Crystal, Case, Method, Remark, Result
reaction Al(CH3)2Cl* → Al(CH3)Cl* + CH3* on Al-terminated Al3Ti(110) precovered with 3.6 CH3CH(CH3)O per nm², 1.4 nm² cell, harmonic transition-state theory on optB88-vdW//rev-vdW-DF2, "the same calculation in rev-vdW-DF2 missed its lab check on clean surfaces' barriers; the layer rearranges into a higher form than its reference, and a lower one may exist; an adsorbed state may be short-lived; no saddle, and the path may rise further; may be too fast, as any rise to the separated fragments isn't counted", log10(k_f/s⁻¹) at 200 °C 5.8; log10(k_f/s⁻¹) at 300 °C 6.8; log10(k_f/s⁻¹) at 400 °C 7.5
the reaction CHCHCHCHCHCHO* + O* → CHCHCCHCHCHO* + OH* on Rh(100), -, harmonic transition-state theory on optB88-vdW//rev-vdW-DF2, the same calculation in rev-vdW-DF2 missed its lab check on barriers, "log10(k_f/s⁻¹) at 200 °C, per site at unit coverages -2.9; log10(k_f/s⁻¹) at 300 °C, per site at unit coverages -0.1; log10(k_f/s⁻¹) at 400 °C, per site at unit coverages 1.8; log10 k_b (s⁻¹ per site, unit coverages) at 300 °C -1.0"
"TaSi2(10-12) surface reaction TaBr5* → TaBr4* + Br* (Si-terminated slab, 11.8 at./nm² of preadsorbed Si)", 1.53 nm² cell, harmonic transition-state theory on r2SCAN+rVV10//rev-vdW-DF2, "the same calculation in rev-vdW-DF2 missed its lab check on clean surfaces' barriers; may be too fast, as any rise to the separated fragments isn't counted", log10(k_f/s⁻¹) at 200 °C 11.9; log10(k_f/s⁻¹) at 300 °C 12.0; log10(k_f/s⁻¹) at 400 °C 12.1; log10 of the reactive sticking probability at 300 °C 0.0
the reaction AlH(CH3)2* → AlH(CH3)* + CH3* on Al-terminated Al3Ta(110) precovered with 17.9 Ta per nm², 1.4 nm² cell, harmonic transition-state theory on RPBE//rev-vdW-DF2, "it may split as it lands; the barrier may be too high, as the path starts above the reactants' lowest state; further bonds break past the saddle", log10(k_f/s⁻¹) at 200 °C 10.7; log10(k_f/s⁻¹) at 300 °C 11.1; log10(k_f/s⁻¹) at 400 °C 11.4
reaction cyclo[CH2CH2CH2CH2CH]* → cyclo[CH2CH2CH2CHCH]* + H* on Al-terminated D023-ZrAl3(110), -, harmonic transition-state theory on RPBE//rev-vdW-DF2, -, "log10(k_f/s⁻¹) at 200 °C 2.6; log10(k_f/s⁻¹) at 300 °C 4.4; log10(k_f/s⁻¹) at 400 °C 5.7; log10 k_b (s⁻¹ per site, unit coverages) at 300 °C 4.7"
the reaction Al(CH3)I2* → Al(CH3)I* + I* on Mo(110), -, harmonic transition-state theory on RPBE//rev-vdW-DF2, a bond is so stretched that an adsorbate may be little more than its pieces; a pose with a barely broken bond is lower, log10(k_f/s⁻¹) at 200 °C 11.1; log10(k_f/s⁻¹) at 300 °C 11.3; log10(k_f/s⁻¹) at 400 °C 11.5
CH3CH(CH3)OH* → CH3CH(CH3)O* + H* on Ru(0001) precovered with 2.9 CH2CHCH2/nm², 1.02 nm² cell, harmonic transition-state theory on r2SCAN+rVV10//rev-vdW-DF2, "the same calculation in rev-vdW-DF2 missed its lab check on clean surfaces' barriers; may be too fast, as any rise to the separated fragments isn't counted", log10(k_f/s⁻¹) at 200 °C 9.7; log10(k_f/s⁻¹) at 300 °C 10.3; log10(k_f/s⁻¹) at 400 °C 10.6
the reaction SiCl4* → SiCl3* + Cl* on Si-terminated MnP-type RhSi(011) (axes b < a < c) precovered with 20.2 Rh per nm², 1.58 nm² cell, harmonic transition-state theory on rev-vdW-DF2, "this method missed its lab check on clean surfaces' barriers; the saddle is mainly another motion than the bond's breaking; may be too fast, as any rise to the separated fragments isn't counted", log10(k_f/s⁻¹) at 200 °C 11.2; log10(k_f/s⁻¹) at 300 °C 11.4; log10(k_f/s⁻¹) at 400 °C 11.6; log10 of the reactive sticking probability at 300 °C 0.0
adsorbed-state conversion of Hf(NH2)Cl2 into Hf(HCl)(NH)Cl on (100)-oriented HfN with hafnium/nitrogen surface termination, -, harmonic transition-state theory on RPBE//rev-vdW-DF2, "the path's real top is probably higher; only an estimate, as no saddle converged", log10(k_f/s⁻¹) at 200 °C -4.7; log10(k_f/s⁻¹) at 300 °C -1.3; log10(k_f/s⁻¹) at 400 °C 1.1; log10(k_rev/s⁻¹) at 300 °C 12.9
reaction Ni(CH2CHCH2)2* + H* → Ni(CH2CHCH2)* + CH3CHCH2* on Al-terminated NiAl(100), -, harmonic transition-state theory on rev-vdW-DF2, "this method missed its lab check on barriers; only an estimate, as no saddle converged", "log10(k_f/s⁻¹) at 200 °C, per site at unit coverages 2.7; log10(k_f/s⁻¹) at 300 °C, per site at unit coverages 4.7; log10(k_f/s⁻¹) at 400 °C, per site at unit coverages 6.2; log10 k_b (s⁻¹ per site, unit coverages) at 300 °C -1.9"
"transfer of one hydrogen atom from SiH3Cl* to the surface, leaving SiH2Cl*, on Cl-modified NiSi(111) (Ni/Si-terminated, 6.9 preadsorbed Cl/nm²)", 1.16 nm² cell, harmonic transition-state theory on RPBE//rev-vdW-DF2, "the reactant is unbound in this method, so this means little", log10(k_f/s⁻¹) at 200 °C -0.9; log10(k_f/s⁻¹) at 300 °C 1.2; log10(k_f/s⁻¹) at 400 °C 2.7
reaction Ir(hfac)(CO)2* → Ir(CO)2* + hfac* on Ir(111) precovered with 1.2 hfac per nm², "1.61 nm² cell, hfac: hexafluoroacetylacetonate", harmonic transition-state theory on r2SCAN+rVV10//rev-vdW-DF2, "the same calculation in rev-vdW-DF2 missed its lab check on clean surfaces' barriers; the barrier may be too high, as the path starts above the reactants' lowest state; DFT didn't follow the whole path; may be too fast, as any rise to the separated fragments isn't counted", "log10(k_f/s⁻¹) at 200 °C 1.3; log10(k_f/s⁻¹) at 300 °C 3.2; log10(k_f/s⁻¹) at 400 °C 4.4; log10 of the reactive uptake coefficient at 300 °C, excluding site blocking by the layer 0.0"